Calculated properties

compound	space group	theory	B0 [GPa]
triclinic Nb4Tc2O15 (niobium technetium oxide)	P-1, #2	r2SCAN	122